| Compound | Symmetry | Case | Method | Remark | Result |
|---|---|---|---|---|---|
| hexagonal Ti2AlN | P63/mmc | C bound to the Al vacancy, C coordination: 3 Ti + 2 Al | PBEsol on rescaled r²SCAN geometries | not checked against measurements; the lowest interstitial has a host atom off its site, which may take a high barrier to reach; in the undisturbed crystal it would dissolve less, bind to vacancies more strongly and perhaps move faster; a site further from the vacancy may bind it more | Eb of interstitial C to the vacancy (no ZPE, Eb > 0 for attraction) -0.01 eV; C–vacancy binding energy (relative to interstitial C, positive for attraction, with r2SCAN ZPE correction) 0.03 eV |
| hexagonal TaSi2 (tantalum disilicide) | P6222 | C bound to the Ta vacancy, nearest neighbors of C: 4 Si | RPBE on rescaled r²SCAN geometries | not checked against measurements | Eb of interstitial C to the vacancy (no ZPE, Eb > 0 for attraction) 0.93 eV; C–vacancy binding energy (relative to interstitial C, positive for attraction, with r2SCAN ZPE correction) 0.95 eV |
| orthorhombic MoN (molybdenum mononitride) | Pnma | C bound to the Mo vacancy, C with 1 N in its coordination shell, host N pushed out of the lattice sites | r²SCAN | not checked against measurements | Eb of interstitial C to the vacancy (no ZPE, Eb > 0 for attraction) 0.76 eV; ZPE-corrected binding energy of interstitial carbon to the vacancy (positive for attraction) 0.74 eV |